First-principles data

We ran r2SCAN+rVV10 on amorphous Si2N2O with 1.7 NH2, 3.4 OH and 3.4 NH per nm², after replacing 3.4 OH per nm² by Br (1.18 nm^2 surface supercell) (remark: one patch of a glass that a learned potential made; the starting surface has a lower form) and found that its vacuum-referenced VBM of the slab's upper half is -6.17 eV and its lowest unoccupied state in the upper half of the slab, referenced to the vacuum level is -1.14 eV.
When initially bare monoclinic WO3(001), after replacing 3.7 O per nm² by 2 Cl each (1.08 nm² cell) is calculated with HSE06//r2SCAN+rVV10, the vacuum-referenced VBM of the slab's upper half is -8.67 eV and the lowest unoccupied state in the upper half of the slab, referenced to the vacuum level is -6.41 eV.